First-principles data

Calculations on orthorhombic NbCoMo4 (Cmm2) ((001)-plane biaxial strain: +1.6%) with GGA-PBEsol yield a calculated band gap of 0.0 eV.
With HSE, we obtain for monoclinic PbTi2O5 (C2) (in the BaTi2O5 lattice) a calculated smallest direct gap of 3.999 eV.